{"compound": "MgGeP2(001) (I-42d)/InGaP2(001) (P-4m2) [zincblende (100)]", "method": "HSE06 hybrid DFT", "remark": "not checked against measurements", "ΔEv (film relative to the substrate) [eV]": -0.27, "ΔEc (film relative to the substrate) [eV]": 0.02}
{"compound": "ZnGeAs2(110) (I-42d)/SrF2(110) (Fm-3m)", "method": "r²SCAN+rVV10 with HSE06 band edges", "ΔEv (film relative to the substrate) [eV]": 5.65, "ΔEc (film relative to the substrate) [eV]": -2.40}
{"compound": "NiZn in contact with 3C-SiC(110)", "method": "r2SCAN meta-GGA", "interfacial energy γ [J m⁻²]": 2.10}
{"compound": "VN(100) (Fm-3m) on Ag4SiO4(111) (P4_2/n)", "method": "r²SCAN+rVV10 with HSE06 band edges", "remark": "this method failed a lab check: a barrier's change between two metals on one substrate", "n-type barrier height [eV]": 0.71, "p-type barrier height [eV]": 1.09}
{"compound": "R-3m CaCN2(01-12) on Pa-3 ZnSe2(110)", "method": "r²SCAN+rVV10", "interface separation energy [J m⁻²]": 0.50, "d_min (film–substrate) [Å]": 2.06, "interface dipole Δ [eV]": -0.79}
{"compound": "Co(0001) on Ru-ended RuSi(111) (caesium chloride structure)", "method": "r²SCAN+rVV10", "interface spacing [Å]": 1.98}
{"compound": "ErH2 on SiGe(110)", "method": "r2SCAN meta-GGA", "interfacial energy γ [J m⁻²]": 0.58}
{"compound": "R-3m Sb(0001) on P-6m2 NbN(10-11)", "method": "r²SCAN+rVV10", "interface separation energy [J m⁻²]": 2.22, "d_min (film–substrate) [Å]": 2.88, "contact potential difference Φ(film) − Φ(substrate) [eV]": 0.84}